Computed values

With HSE06 hybrid DFT, we obtain for Be3HgS4 (Cmmm, no. 65) (remark: doubtful) a calculated smallest direct gap of 0.747 eV.